Computed values

We ran r2SCAN+SOC on neutral antisite titanium on the niobium sublattice (TiNb) in hafnium titanium niobium nitride (HfTi₂NbN₄) (P4mm, #99) (32-atom supercell, referenced to the pure elements) and found that its energy of formation is -1.65 eV.
When a neutral Ca interstitial in Ca4Mg3 (R-3) (28-atom cell, Ca-rich) is calculated with PET-MAD-S 1.6 (machine-learned potential), the energy of formation is 1.28 eV.
We ran r2SCAN+SOC on a neutral Rh vacancy (10-fold site) in Rh5In7 (I4mm) (36-atom cell, Rh-rich) (remark: doubtful: it includes the strain energy of another functional's geometry) and found that its energy of formation is 1.04 eV.
We ran HSE06 hybrid DFT on a neutral As-on-Cu antisite in Sr2PdCuAs2 (P-6m2) (24-atom cell, from the pure elements) (remark: doubtful: it includes the strain energy of another functional's geometry) and found that its energy of formation is 0.53 eV.
We ran HSE06 hybrid DFT on a neutral carbon interstitial (Cᵢ) in yttrium platinum germanide (YPt₂Ge₂) (P4/nmm, #129) (30-atom supercell, referenced to the pure elements) (remark: doubtful: it includes the strain energy of another functional's geometry) and found that its energy of formation is 2.75 eV.
We ran rev-vdW-DF2 on neutral antisite copper on the ruthenium sublattice (CuRu) in intermetallic RuCu₃Al₄ (P4/mmm, #123) (32-atom supercell, referenced to the pure elements) (remark: doubtful: it includes the strain energy of another functional's geometry) and found that its energy of formation is 0.92 eV.
We ran DFT (PBEsol) on a neutral Ge vacancy in Ti5GeSi2 (Ama2) (32-atom cell, from the pure elements) and found that its energy of formation is 4.10 eV.
We ran vdW-DF2 on neutral antisite arsenic on the aluminum sublattice (AsAl) (next to 1 As and 3 P) in In₄Al₄P₃As₅ (Cm, #8) (32-atom supercell, referenced to the pure elements) (remark: doubtful: it includes the strain energy of another functional's geometry) and found that its energy of formation is 3.14 eV.
When the neutral nitrogen vacancy (VN) (site 2 of 3) in barium zirconium tungsten nitride (BaZrWN₄) (P2₁/m, #11) (28-atom supercell, referenced to the pure elements) is calculated with MS-PBEl (remark: doubtful: it includes the strain energy of another functional's geometry), the energy of formation is 3.11 eV.
We ran PET-OMat-S (machine-learned potential) on the neutral germanium vacancy (VGe) (next to 2 Ge, 4 Sc and 3 Y) in yttrium scandium germanide (YScGe₂) (Pmc2₁, #26) (32-atom supercell, referenced to the pure elements) and found that its energy of formation is 2.16 eV.
We ran MACE-MPA-0 (machine-learned potential) on the neutral niobium vacancy (VNb) (next to 8 Mn) in intermetallic Nb₄Mn₃Fe (Pmmm, #47) (32-atom supercell, referenced to the pure elements) and found that its energy of formation is 3.13 eV.
When a neutral Al vacancy (next to 8 Al and 4 Mo) in Mo2RuAl5 (P4/mmm) (32-atom cell, from the pure elements) is calculated with mBEEF (remark: doubtful: it includes the strain energy of another functional's geometry), the energy of formation is 1.60 eV.
When a neutral Zn-on-Ni antisite in NiZnAs (P4/nmm) (24-atom cell, from the pure elements) is calculated with OFR2 (remark: doubtful: it includes the strain energy of another functional's geometry), the energy of formation is 0.92 eV.
We ran MACE-MPA-0 (machine-learned potential) on neutral antisite indium on the iridium sublattice (InIr) in iridium indium oxide (IrInO₄) (P2/c, #13) (24-atom supercell, referenced to the pure elements) and found that its energy of formation is -1.49 eV.
When neutral antisite indium on the palladium sublattice (InPd) in intermetallic PdIn₂ (I4/mcm, #140) (Pd-rich case, periodic cell with 24 atoms) is calculated with PET-OMat-S (machine-learned potential), the energy of formation is 2.13 eV.
When the neutral tantalum vacancy (VTa) in intermetallic YTa₂Ni₉ (R3̄m, #166) (36-atom supercell, referenced to the pure elements) is calculated with PET-OMat-S (machine-learned potential), the energy of formation is 2.42 eV.
When the neutral selenium vacancy (VSe) in potassium thallium tantalum selenide (KTl₂TaSe₄) (I4̄2m, #121) (32-atom supercell, referenced to the pure elements) is calculated with HSE06 hybrid DFT (remark: doubtful: it includes the strain energy of another functional's geometry), the energy of formation is 4.00 eV.
When the neutral tungsten vacancy (VW) (site 3 of 7) in intermetallic Ta₄NbW₁₁ (P4̄m2, #115) (32-atom supercell, referenced to the pure elements) is calculated with HSE06 hybrid DFT (remark: doubtful: it includes the strain energy of another functional's geometry), the energy of formation is 5.50 eV.
When a neutral Au vacancy in LaHfAu2Ga2 (Amm2) (24-atom cell, from the pure elements) is calculated with r2SCAN meta-GGA, the energy of formation is 2.17 eV.
We ran r2SCAN+D3(BJ) on a neutral copper interstitial (Cuᵢ) in indium gallium nitride (InGaN₂) (Cc, #9) (32-atom supercell, referenced to the pure elements) and found that its energy of formation is 4.07 eV.
When a neutral Sn vacancy in Cr2Ni9Sn (P4/mmm) (48-atom cell, from the pure elements) is calculated with r2SCAN meta-GGA, the energy of formation is 2.52 eV.
We ran r2SCAN meta-GGA on neutral antisite strontium on the calcium sublattice (SrCa) in strontium calcium titanium oxide (SrCaTi₂O₆) (I4̄2m, #121) (40-atom supercell, referenced to the pure elements) and found that its energy of formation is -0.11 eV.
We ran r2SCAN meta-GGA on neutral antisite aluminum on the vanadium sublattice (Al_V) in vanadium aluminum nitride (V₂AlN) (P6₃/mmc, #194) (32-atom supercell, referenced to the pure elements) and found that its energy of formation is 1.24 eV.
We ran HSE06 hybrid DFT on a neutral W vacancy (next to 3 S and 3 Te) in W2STe3 (Pmn21) (24-atom cell, from the pure elements) (remark: doubtful: it includes the strain energy of another functional's geometry) and found that its energy of formation is 3.85 eV.
We ran AM05 on a neutral oxygen interstitial (Oᵢ) in zirconium tantalum tungsten carbide (Zr₂Ta₃WC₆) (P3̄m1, #164) (36-atom supercell, referenced to the pure elements) (remark: doubtful: it includes the strain energy of another functional's geometry) and found that its energy of formation is 1.15 eV.
We ran rev-vdW-DF2 on the neutral fluorine vacancy (VF) in cubic KCuF₃ (40-atom supercell, referenced to the pure elements) (remark: doubtful: it includes the strain energy of another functional's geometry) and found that its energy of formation is 3.12 eV.
When the neutral aluminum vacancy (VAl) in C15 ScAl₂ (Fd3̄m, #227) (Sc-rich case, periodic cell with 24 atoms) is calculated with DFT (PBEsol), the energy of formation is 1.21 eV.
We ran DFT (PBEsol) on a neutral Ti vacancy (site 3 of 3) in MgTi5 (P-6m2) (24-atom cell, Ti-rich) and found that its energy of formation is 1.86 eV.
When a neutral Ir-on-Hf antisite in ScHfIrRh (F-43m) (32-atom cell, from the pure elements) is calculated with r2SCAN+SOC (remark: doubtful: it includes the strain energy of another functional's geometry), the energy of formation is 1.95 eV.
When the neutral cobalt vacancy (VCo) (next to 6 Co, 1 Cu and 7 Ti) in intermetallic Ti₃Co₄Cu (R3̄m, #166) (32-atom supercell, referenced to the pure elements) is calculated with DFT (PBEsol), the energy of formation is 1.45 eV.
When neutral antisite tin on the arsenic sublattice (SnAs) (site 1 of 2) in Sn₄As₃S (Cmmm, #65) (32-atom supercell, referenced to the pure elements) is calculated with DFT-LDA (remark: doubtful: it includes the strain energy of another functional's geometry), the energy of formation is 0.65 eV.
We ran r2SCAN meta-GGA on a neutral Mn-on-Mo antisite in Mo2CrMn3 (R-3m) (24-atom cell, from the pure elements) (remark: doubtful) and found that its energy of formation is -1.32 eV.